Computed values

Q: What does DFT (r2SCAN) give for rhombohedral silver orthotellurate (No. 148)?
A: The elastic tensor component C15 is 1.3 GPa.

Task: estimate the DFT (r2SCAN) result for cubic Na8TiAs4 (No. 227).
Answer: m*_DOS (electrons) 13 m_0, Nc at 300 K 1.2e+21 cm^-3, CB1–CB2 separation 0.00 eV, hole mass 1.4 m_0, hole density-of-states effective mass 2.7 m_0 and VB effective density of states at 300 K 1.1e+20 cm^-3

Q: What does DFT (r2SCAN) give for orthorhombic Ag2ZnAl (No. 44)?
A: The partial DOS of Ag 4d states at EF per eV and Ag atom is 0.031, the partial DOS of Zn 3d states at EF per eV and Zn atom is 0.005 and the partial DOS of Al 3p states at EF per eV and Al atom is 0.27.

Task: estimate the r2SCAN+rVV10 result for monoclinic CrNb2S6 (No. 12).
Answer: magnetisation μ0M 0.16 T and electron spin polarisation at εF -51 %